DFT results

1. WRu3N4 in P-3m1: PET-MAD-S 1.6 (machine-learned potential) C44 47.71 GPa, Poisson's ratio from the Hill-averaged bulk and shear moduli 0.361, longitudinal wave velocity of the polycrystalline aggregate 5.159 km s⁻¹, aggregate shear-wave velocity VS 2.406 km s⁻¹, θD from the mean sound velocity 371.6 K
2. PdNi2 in Immm, biaxial ε∥ = -1%, (010) plane: PBEsol theoretical band gap Eg 0.0 eV
3. Co2Pd in P-3m1, -1.5% biaxial strain in the (0001) plane: LDA εzz (z normal to the (0001) plane) 1.015 %
4. BaPbTi2O6 in Fm-3m: GW (G0W0 from PBE) theoretical smallest direct gap 3.177 eV